{"compound": "amorphous multicomponent oxide with In, Ga and Zn cations in a mole ratio of 4:2:3", "system": "In atom (bonded to 5 O; 3.47 Å from the defect) at an O vacancy (charge +2; the missing O was bonded to 2 In and 2 Zn; nearest metals In at 2.2 Å, Zn at 2.3 Å, Zn at 2.4 Å, In at 2.5 Å and In at 3.4 Å)", "method": "HSE06 on r²SCAN geometries", "remark": "such values missed their lab check, which had only other elements; a learned potential made the glass", "¹¹⁵In quadrupolar coupling constant C_Q [MHz]": -147}
{"compound": "amorphous In-Ga-Zn oxide (In:Ga:Zn = 2:2:1)", "system": "Ga atom (bonded to 4 O at 1.81 to 1.93 Å), defect-free, quenched sample 1", "method": "r²SCAN with semicore states", "remark": "such values missed their lab check; a learned potential made the glass", "⁷¹Ga C_Q [MHz]": 26.2}